MgScTi₃V₃N₈ (No. 8) by r²SCAN -> V/N 9.5 Å3/atom
Mg7V5O12 (Cm) by r2SCAN+U -> V/N 9.6 Å3/atom
ScVO₃ (No. 148) by r²SCAN -> V/N 10.9 Å3/atom
Ba₃Zn₃N₄ (No. 2) by r²SCAN -> V/N 20.8 Å3/atom
Cu₃SnO₄ (No. 2) by r2SCAN+rVV10 -> V/N 12.2 Å3/atom
Rb₂HgP (No. 166) by r²SCAN -> V/N 36.2 Å3/atom
Mn2NiCuSb2 (F-43m) by r²SCAN -> V/N 17.9 Å3/atom
Ti₂GeO₅ (No. 14) by r2SCAN+U -> V/N 11.9 Å3/atom
Zr₇NbCoPd₈Pb₈ (No. 160) by r²SCAN -> V/N 21.4 Å3/atom
Lu6CdSnO12 (R3) by r²SCAN -> V/N 13.4 Å3/atom
Ni₂GaAl₃O₈ (No. 20) by r²SCAN -> V/N 9.4 Å3/atom
VRhGa₂ (No. 129) by r²SCAN -> V/N 14.0 Å3/atom
Na5AlS4 (Pmc21), no spin by r2SCAN+rVV10 -> V/N 22.0 Å3/atom
IrMoO₅ (No. 14) by r2SCAN+rVV10 -> V/N 11.0 Å3/atom
Ho₂(SO₄)₃ (No. 5) by r2SCAN+rVV10 -> V/N 12.8 Å3/atom
Ca5GeP2 (Cmcm) by r²SCAN -> V/N 25.9 Å3/atom